Calculated properties

Q: What does r2SCAN give for InGaAsP (space group R3m)?
A: The shear modulus μ is 39 GPa and the Young's modulus E is 97 GPa.

Task: estimate the r²SCAN+rVV10 result for La2S3 (space group Pnma).
Answer: total magnetic moment per atom 0.00 μ_B/atom

Task: estimate the r2SCAN result for double perovskite lanthanum magnesium titanate.
Answer: computed energy gap 3.68 eV

Q: What does r²SCAN+U give for NaMg4V3O12 (space group I-42d)?
A: The calculated density is 3.41 g/cm3 and the decomposition energy ΔE$_{d}$ (compound minus competing phases) is -24 meV per atom.

Q: What does r2SCAN give for alpha-lithium gallium oxide?
A: The bulk elastic modulus is 141 GPa.

Task: estimate the r2SCAN result for Ac$_{2}$HgS$_{4}$ (space group C2/m).
Answer: shear modulus μ 16 GPa and Young's modulus E 42 GPa

Q: What does r²SCAN+rVV10 give for GeSiTe3 (space group R-3)?
A: The calculated density is 5.53 g/cm3, the decomposition energy ΔE$_{d}$ (compound minus competing phases) is 7 meV per atom, the cohesive energy per atom is 3.33 eV/atom and the density of states at the Fermi energy is 0.38 per eV per atom.

Q: What does PBEsol give for HfRh3B (space group Pm-3m)?
A: The volume per atom is 13.6 Å³ per atom.